Calculations on InS (R-3m) with r2SCAN+D3(BJ) yield a formation enthalpy of -0.7 eV per atom. Experiment gives InS (Pnnm) a formation enthalpy of -32 kcal/mol, or -0.694 eV/atom (298 K).